Compound; Symmetry; Method; Remark; ΔHf [eV/atom]
C3H20N4S10; #42; SevenNet-l3i5+D3(BJ) (machine-learned potential); -; -0.2
RhNiSi3Ge; P21/m; PET-OMat-S (machine-learned potential); -; -0.4
TaBaP2; #166; HSE06 hybrid DFT; doubtful: it includes the strain energy of another functional's geometry; -0.9
AlB4N3P2; #160; revTPSS; doubtful: it includes the strain energy of another functional's geometry; -0.5
Sr2PdGa3; P63/mmc; r2SCAN meta-GGA; -; -0.6
Cu3CrLa2P4; #115; r2SCAN meta-GGA; -; -0.8
InTi2BaO6; #8; SevenNet-l3i5 (machine-learned potential); -; -2.6
BeCd3S2Se2; R3m; LAK; doubtful: it includes the strain energy of another functional's geometry; -0.8
Ga2Cu2AgAu2; #12; DFT-LDA; -; -0.1
Cu15Pt; #187; r2SCAN meta-GGA; -; 0.0
Pb2SnO4; Pnma; SevenNet-0 (machine-learned potential); -; -1.2
YMg2SbO6; #146; WC; doubtful: it includes the strain energy of another functional's geometry; -2.5
V2SiN2S2; #187; DFT-LDA; doubtful: it includes the strain energy of another functional's geometry; -1.2
Ni2CrMg5O8; #123; HSE06 hybrid DFT; -; -2.3
CdScBi; P4/nmm; HSE06 hybrid DFT; doubtful: it includes the strain energy of another functional's geometry; -0.4
TiMoReS6; Cm; optB88-vdW; doubtful: it includes the strain energy of another functional's geometry; -1.1